Relaxed structures from a DFT study of As on P's site at the P core of the 30° Shockley partial in InP (F-43m)

They can include metastable forms and reference structures, such as a clean host or a free molecule. Learned potentials proposed many of the starting structures, and made any amorphous part.

The defect in the dipole's cell (AsIn288P287, charge +2), relaxed in r2SCAN:
576
Lattice="22.3452 -20.4671 0.9988 21.172 20.4671 -0.9253 0 0 16.707" pbc="T T T"
P 13.005 9.784 -0.401
In 27.541 7.229 -0.251
P 27.512 9.779 -0.255
In 15.433 10.623 -0.275
In 29.908 10.64 -0.338
P 15.464 13.19 -0.255
In 17.972 3.837 -0.151
P 17.895 6.388 -0.224
P 25.142 6.375 -0.187
In 20.311 7.227 -0.188
P 20.283 9.782 -0.208
In 22.695 10.627 -0.203
P 22.696 13.183 -0.168
In 17.89 14.036 -0.177
In 25.101 14.032 -0.202
P 22.81 2.967 -0.098
In 25.208 3.823 -0.125
P 17.96 16.599 -0.085
P 25.124 16.585 -0.122
In 20.388 17.466 -0.064
In 15.859 0.441 0.038
In 22.947 0.416 0.042
P 13.521 -0.481 0.141
In 20.703 -2.982 0.177
In 28 -2.996 0.248
In 13.548 -3.035 0.292
P 30.525 -7.235 0.398
P 32.966 -3.757 0.376
In 11.177 -6.571 0.478
In 32.944 -6.351 0.489
P 11.228 -4.058 0.486
P 8.738 -7.288 0.619
In 6.342 -3.021 0.727
In 35.416 -3.021 0.807
P 6.381 -0.461 0.85
In 4.055 0.465 0.985
P 42.946 -0.44 1.098
P 35.719 -0.456 1.178
In 40.558 0.431 1.163
P 4.391 3.001 1.233
In 6.834 3.845 1.261
P 6.916 6.398 1.414
In 35.991 3.936 1.469
P 35.979 6.467 1.539
P 9.98 -0.652 1.62
In 33.553 0.677 1.58
In 9.36 7.196 1.62
P 11.909 2.922 1.716
P 33.57 3.157 1.694
In 31.145 7.288 1.715
P 31.135 9.828 1.736
In 11.793 10.657 1.669
In 14.316 3.824 1.845
P 14.247 6.382 1.769
P 28.759 6.401 1.837
P 16.654 9.787 1.824
In 26.307 10.629 1.84
In 28.793 3.854 1.881
P 21.523 6.378 1.908
In 16.67 7.227 1.855
In 23.93 7.227 1.898
P 23.902 9.78 1.884
In 19.074 10.629 1.88
P 19.092 13.189 1.913
P 26.304 13.183 1.872
In 21.508 14.041 1.93
P 19.184 2.976 1.96
P 26.419 2.968 1.971
In 21.592 3.824 1.978
P 21.565 16.6 2.019
In 23.978 17.466 1.994
P 24.19 -0.441 2.13
P 31.39 -0.434 2.097
In 12.242 0.41 2.143
In 19.347 0.428 2.141
In 26.584 0.419 2.106
In 21.946 -16.614 2.241
P 16.948 -0.426 2.189
P 19.531 -17.478 2.283
P 22.007 -14.057 2.33
In 24.426 -13.207 2.338
In 21.998 -6.389 2.342
P 21.933 -3.834 2.269
In 17.102 -2.979 2.301
In 24.344 -2.993 2.282
In 17.221 -13.172 2.383
P 17.206 -10.626 2.42
P 24.447 -10.648 2.372
In 19.617 -9.784 2.372
In 26.868 -9.805 2.421
P 19.586 -7.231 2.358
P 26.862 -7.241 2.392
In 14.752 -6.4 2.445
P 14.708 -3.846 2.407
P 29.251 -3.83 2.371
In 31.68 -2.995 2.426
In 29.284 -6.401 2.468
In 9.964 -3.113 2.469
P 31.725 -10.692 2.567
In 12.375 -9.812 2.561
P 12.357 -7.267 2.605
P 34.16 -7.229 2.606
In 7.531 -6.435 2.713
In 36.595 -6.418 2.823
P 7.557 -3.886 2.771
In 7.814 0.372 2.786
P 36.646 -3.844 2.906
In 39.095 -3.012 3.001
P 2.97 -0.441 3.095
P 39.296 -0.448 3.22
In 0.586 0.436 3.151
In 36.942 0.482 3.295
As 8.147 2.928 3.383
P 37.105 3.021 3.552
P 10.596 6.322 3.734
In 34.782 7.277 3.654
In 10.663 3.743 3.765
In 32.324 3.948 3.803
P 32.363 6.473 3.795
In 13.011 7.218 3.84
P 13.01 9.791 3.778
In 29.922 10.662 3.83
In 27.543 7.247 3.926
P 27.522 9.797 3.921
In 15.434 10.636 3.902
P 15.456 13.203 3.924
P 15.531 2.971 3.976
P 29.99 3.004 3.986
In 17.955 3.818 4.034
In 25.205 3.831 4.05
P 17.889 6.375 3.956
P 25.146 6.382 3.986
In 20.306 7.222 3.992
P 20.285 9.78 3.97
In 22.698 10.631 3.976
P 22.713 13.19 4.009
In 17.883 14.039 4
In 25.122 14.047 3.975
P 22.812 2.97 4.073
P 17.941 16.601 4.09
P 25.184 16.607 4.055
In 20.367 17.462 4.112
P 27.784 -0.452 4.221
P 20.584 -0.438 4.215
In 15.661 0.426 4.24
In 22.973 0.42 4.202
In 30.14 0.469 4.161
P 23.13 -17.475 4.328
In 25.554 -16.612 4.338
In 18.354 -16.601 4.382
P 25.626 -14.057 4.432
In 20.808 -13.197 4.424
P 23.211 -7.238 4.438
In 18.378 -6.392 4.448
P 18.318 -3.839 4.382
P 25.573 -3.841 4.389
In 20.719 -2.989 4.351
In 27.992 -3.006 4.436
P 13.222 -0.435 4.368
P 18.393 -14.047 4.465
In 28.051 -13.215 4.5
P 28.086 -10.651 4.521
P 20.816 -10.64 4.459
In 16.003 -9.794 4.52
In 23.232 -9.796 4.457
P 15.974 -7.246 4.515
In 25.63 -6.401 4.469
In 13.475 -2.985 4.473
P 13.601 -10.655 4.615
In 30.514 -9.814 4.636
P 30.523 -7.236 4.579
P 32.969 -3.767 4.576
In 11.114 -6.357 4.667
In 32.946 -6.363 4.674
P 11.058 -3.769 4.683
P 8.732 -7.256 4.793
In 6.428 -3.011 4.907
In 35.419 -3.009 4.997
P 6.726 -0.455 4.996
In 4.289 0.424 5.133
P 42.86 -0.443 5.271
In 40.478 0.437 5.337
P 35.695 -0.44 5.364
P 4.429 2.98 5.417
In 6.856 3.835 5.512
P 6.928 6.393 5.594
In 35.983 3.932 5.676
P 35.975 6.464 5.738
In 9.366 7.2 5.793
In 11.795 10.659 5.848
In 33.535 0.678 5.886
P 11.865 2.89 5.947
P 33.558 3.161 5.892
In 31.137 7.296 5.893
P 31.131 9.834 5.904
In 14.292 3.798 6.047
P 14.235 6.362 5.951
P 28.752 6.405 6.011
In 16.661 7.217 6.031
P 16.65 9.78 5.997
In 26.306 10.624 6.018
P 19.192 2.975 6.135
P 26.404 2.968 6.145
In 28.776 3.86 6.077
P 21.526 6.376 6.085
In 23.933 7.223 6.076
P 23.901 9.776 6.061
In 19.072 10.626 6.054
P 19.093 13.187 6.083
P 26.298 13.175 6.056
In 21.509 14.042 6.101
In 21.6 3.822 6.154
P 21.569 16.601 6.181
In 23.981 17.476 6.151
P 16.97 -0.436 6.285
P 24.157 -0.447 6.31
P 31.363 -0.447 6.282
In 19.364 0.425 6.277
In 26.54 0.418 6.285
In 21.929 -16.612 6.42
P 19.512 -17.478 6.463
P 21.999 -14.056 6.507
In 24.416 -13.201 6.518
P 24.443 -10.644 6.549
P 19.581 -7.233 6.542
In 21.993 -6.393 6.523
P 14.71 -3.855 6.532
P 21.926 -3.839 6.454
In 17.102 -2.987 6.456
In 24.336 -2.998 6.462
In 17.217 -13.174 6.569
P 17.203 -10.627 6.607
In 19.614 -9.786 6.554
In 26.865 -9.805 6.601
P 26.858 -7.243 6.57
In 14.758 -6.408 6.602
P 29.243 -3.835 6.556
In 31.672 -3.005 6.627
In 12.11 0.4 6.565
P 31.727 -10.69 6.743
In 12.375 -9.819 6.696
P 12.36 -7.275 6.693
In 29.281 -6.405 6.651
P 34.16 -7.229 6.791
In 7.527 -6.454 6.904
In 9.926 -3.101 6.911
In 36.59 -6.403 7.006
P 7.529 -3.91 6.995
P 36.635 -3.83 7.101
In 39.086 -3.007 7.184
P 2.99 -0.429 7.181
In 7.681 0.444 7.221
In 0.595 0.436 7.261
P 39.271 -0.445 7.413
In 36.9 0.463 7.541
P 8.091 2.961 7.595
P 9.934 -0.628 7.736
P 37.096 3.01 7.748
In 34.764 7.303 7.844
P 10.576 6.321 7.914
In 10.562 3.743 7.95
In 32.319 3.957 8.011
P 32.349 6.488 7.968
In 12.999 7.21 8.017
P 13.006 9.785 7.955
In 29.909 10.639 8.009
P 17.897 6.388 8.131
In 27.541 7.23 8.114
P 20.285 9.783 8.146
P 27.513 9.78 8.1
In 15.432 10.63 8.075
P 15.462 13.197 8.092
P 15.566 2.975 8.155
P 29.98 3.003 8.155
In 17.975 3.836 8.208
In 25.207 3.82 8.239
P 25.142 6.373 8.167
In 20.314 7.227 8.168
In 22.697 10.628 8.152
P 22.698 13.184 8.185
In 17.89 14.039 8.172
In 25.104 14.035 8.152
P 25.128 16.589 8.232
In 30.096 0.462 8.328
P 22.809 2.965 8.256
P 17.959 16.6 8.257
In 20.386 17.468 8.284
P 27.739 -0.454 8.379
P 20.542 -0.432 8.4
In 15.864 0.441 8.394
In 22.945 0.414 8.389
P 23.127 -17.477 8.495
In 25.55 -16.616 8.501
In 20.702 -2.984 8.529
P 13.525 -0.481 8.497
In 18.336 -16.607 8.567
P 18.391 -14.053 8.645
P 25.628 -14.059 8.599
In 20.803 -13.201 8.604
P 20.816 -10.646 8.637
In 23.23 -9.8 8.637
P 23.21 -7.244 8.616
In 18.365 -6.385 8.628
In 25.626 -6.405 8.647
P 18.296 -3.83 8.56
P 25.566 -3.847 8.565
In 13.55 -3.035 8.646
In 27.979 -3 8.617
In 28.055 -13.218 8.676
P 28.086 -10.654 8.698
In 15.988 -9.784 8.701
P 15.956 -7.232 8.697
P 13.575 -10.617 8.795
In 30.514 -9.817 8.813
P 30.524 -7.24 8.758
In 11.177 -6.565 8.833
P 11.227 -4.051 8.842
P 32.976 -3.766 8.76
In 32.944 -6.354 8.855
P 8.74 -7.289 8.97
In 6.346 -3.009 9.086
In 35.417 -2.936 9.19
P 6.389 -0.446 9.216
In 4.056 0.467 9.336
P 42.934 -0.439 9.431
In 40.541 0.428 9.488
P 35.587 -0.387 9.57
P 4.404 3.001 9.595
In 6.858 3.829 9.667
P 6.919 6.387 9.778
In 35.924 3.903 9.862
P 35.971 6.446 9.905
P 9.973 -0.638 9.98
In 9.358 7.197 9.977
In 11.793 10.658 10.026
P 11.894 2.92 10.078
P 33.52 3.131 10.051
P 14.245 6.38 10.123
In 31.136 7.303 10.073
P 31.131 9.841 10.086
In 14.304 3.823 10.205
P 28.76 6.391 10.193
In 16.668 7.226 10.207
P 16.653 9.786 10.173
P 23.904 9.779 10.238
In 19.073 10.63 10.232
In 26.309 10.63 10.197
P 26.304 13.183 10.227
P 19.189 2.975 10.318
P 26.423 2.967 10.33
In 21.598 3.822 10.336
In 28.81 3.837 10.277
P 21.526 6.376 10.264
In 23.934 7.224 10.256
P 19.091 13.19 10.263
In 21.506 14.042 10.282
In 23.976 17.467 10.345
P 31.258 -0.461 10.389
P 21.563 16.601 10.367
P 16.954 -0.426 10.544
P 24.167 -0.446 10.485
In 12.243 0.408 10.497
In 19.355 0.426 10.497
In 26.556 0.415 10.469
P 19.52 -17.483 10.635
In 21.931 -16.617 10.594
P 21.925 -3.839 10.623
In 24.334 -2.997 10.637
P 22.002 -14.061 10.683
In 17.205 -13.182 10.744
In 24.42 -13.212 10.693
P 24.441 -10.653 10.727
In 19.612 -9.789 10.727
P 26.85 -7.251 10.747
P 19.582 -7.236 10.711
In 21.992 -6.393 10.696
P 29.225 -3.85 10.73
In 17.105 -2.979 10.655
In 33.498 0.665 10.683
P 17.202 -10.633 10.775
In 26.86 -9.811 10.777
In 14.754 -6.399 10.799
In 29.271 -6.412 10.826
P 14.711 -3.845 10.761
In 9.961 -3.103 10.824
In 31.638 -2.971 10.774
P 31.725 -10.693 10.922
In 12.375 -9.809 10.918
P 12.358 -7.264 10.958
P 34.162 -7.23 10.966
In 7.533 -6.438 11.066
P 7.558 -3.888 11.124
In 7.819 0.426 11.149
In 36.596 -6.409 11.172
P 36.658 -3.843 11.253
In 39.106 -3.013 11.353
P 2.965 -0.44 11.441
In 0.579 0.435 11.49
P 39.355 -0.46 11.562
In 36.973 0.384 11.644
P 8.135 2.924 11.731
P 37.096 2.962 11.903
In 34.776 7.282 12.01
In 10.593 3.719 12.105
P 10.583 6.304 12.087
P 13.005 9.78 12.132
In 32.376 3.996 12.173
P 32.349 6.518 12.154
In 12.999 7.204 12.193
In 29.922 10.663 12.187
P 15.528 2.969 12.33
P 30.04 2.968 12.341
P 17.887 6.375 12.308
P 25.152 6.379 12.343
In 20.305 7.223 12.345
In 27.551 7.242 12.284
P 20.285 9.781 12.323
P 27.524 9.794 12.276
In 15.431 10.626 12.252
In 22.698 10.633 12.329
P 15.457 13.192 12.268
In 25.122 14.052 12.328
P 22.82 2.969 12.432
In 17.953 3.818 12.387
In 25.216 3.825 12.412
P 22.712 13.193 12.361
In 17.883 14.033 12.353
P 17.946 16.593 12.444
P 25.186 16.613 12.407
In 30.124 0.394 12.521
In 20.368 17.46 12.465
P 27.742 -0.456 12.584
P 20.588 -0.437 12.576
In 15.664 0.425 12.593
In 22.979 0.419 12.569
P 23.126 -17.476 12.676
In 18.318 -16.619 12.731
In 25.549 -16.614 12.687
P 18.32 -3.838 12.737
P 25.56 -3.848 12.743
In 20.72 -2.989 12.708
P 13.224 -0.436 12.722
P 18.39 -14.061 12.817
P 25.626 -14.057 12.785
In 20.8 -13.203 12.776
P 20.811 -10.646 12.813
In 23.226 -9.8 12.811
P 23.205 -7.243 12.793
In 18.38 -6.391 12.803
In 25.622 -6.405 12.823
In 13.477 -2.985 12.827
In 27.974 -3.002 12.79
In 28.052 -13.213 12.856
P 28.088 -10.649 12.874
In 16.005 -9.791 12.875
P 15.977 -7.243 12.87
P 30.53 -7.231 12.93
P 32.987 -3.738 12.91
P 13.605 -10.648 12.97
In 30.516 -9.808 12.99
In 11.114 -6.356 13.019
In 32.947 -6.33 13.021
P 11.059 -3.768 13.034
P 8.733 -7.256 13.146
In 6.431 -3.003 13.254
P 6.728 -0.443 13.342
In 35.456 -2.984 13.35
In 4.282 0.425 13.482
In 33.598 0.658 13.493
P 42.886 -0.448 13.623
In 40.509 0.432 13.684
P 35.842 -0.475 13.781
P 4.439 2.98 13.759
In 6.88 3.813 13.808
P 6.929 6.376 13.938
In 35.961 3.914 14.004
P 35.985 6.454 14.082
In 9.361 7.197 14.144
P 33.578 3.107 14.225
In 11.792 10.66 14.198
P 11.841 2.884 14.285
P 14.23 6.356 14.304
In 31.136 7.307 14.255
P 16.647 9.776 14.35
P 31.13 9.843 14.267
In 14.273 3.791 14.392
In 28.813 3.838 14.402
P 21.526 6.377 14.438
P 28.76 6.392 14.367
In 16.656 7.214 14.383
In 23.934 7.224 14.427
P 23.901 9.777 14.414
In 19.069 10.624 14.408
In 26.306 10.624 14.37
P 19.091 13.185 14.439
P 26.297 13.175 14.408
P 19.193 2.975 14.487
P 26.427 2.969 14.506
In 21.6 3.823 14.507
In 21.507 14.042 14.455
P 21.568 16.601 14.537
In 23.98 17.476 14.504
P 16.971 -0.436 14.64
P 31.496 -0.378 14.601
In 19.364 0.426 14.634
P 24.17 -0.443 14.682
In 26.559 0.418 14.661
P 19.514 -17.48 14.805
In 21.925 -16.611 14.767
P 21.928 -3.836 14.811
In 17.103 -2.987 14.811
In 24.338 -2.995 14.818
P 22.001 -14.055 14.858
In 17.217 -13.176 14.917
In 24.416 -13.198 14.869
P 24.444 -10.64 14.901
In 19.616 -9.785 14.907
P 19.583 -7.232 14.897
P 26.864 -7.236 14.92
In 21.995 -6.391 14.878
P 14.711 -3.854 14.886
P 29.259 -3.823 14.895
In 31.673 -2.919 14.929
In 12.104 0.398 14.916
P 17.206 -10.627 14.959
In 12.375 -9.815 15.047
In 26.866 -9.797 14.951
P 12.361 -7.272 15.045
In 14.759 -6.406 14.955
In 29.287 -6.39 14.995
P 31.726 -10.692 15.095
P 34.16 -7.227 15.135
In 7.526 -6.456 15.256
P 7.528 -3.912 15.342
In 9.926 -3.108 15.262
In 36.598 -6.427 15.356
P 36.661 -3.863 15.443
In 39.101 -3.009 15.54
P 2.99 -0.429 15.536
In 0.596 0.436 15.622
In 7.68 0.441 15.573
P 39.354 -0.456 15.784
In 36.998 0.463 15.843
P 8.09 2.961 15.917
P 9.931 -0.637 16.085
P 37.12 3.009 16.077
In 34.771 7.307 16.173
In 10.56 3.741 16.302
In 32.357 3.943 16.288
P 10.575 6.319 16.264
P 32.363 6.478 16.322
In 12.997 7.209 16.37
P 15.563 2.974 16.497
P 30.014 3.006 16.511
In 30.188 0.462 16.628
P 27.817 -0.442 16.746
P 23.128 -17.476 16.842
In 25.551 -16.615 16.841
P 20.544 -0.43 16.758
In 18.355 -16.605 16.913
P 25.629 -14.057 16.949
P 18.297 -3.828 16.916
P 25.582 -3.837 16.918
P 18.401 -14.05 16.994
In 20.811 -13.197 16.956
In 28.056 -13.216 17.017
P 28.087 -10.651 17.045
P 20.822 -10.641 16.99
In 23.236 -9.794 16.99
P 23.218 -7.237 16.969
In 18.366 -6.383 16.981
In 25.635 -6.396 16.998
P 13.578 -10.614 17.146
In 15.991 -9.782 17.05
P 15.957 -7.23 17.05
In 30.515 -9.814 17.164
